At the HSE level, InB₄PSb₂As₂ (space group P1) (remark: doubtful: it includes the strain energy of another functional's geometry) shows an excess enthalpy over a mechanical mixture of I-4 InB₄PSb₄ and I-4 InB₄PAs₄ of 27.48 meV atom⁻¹.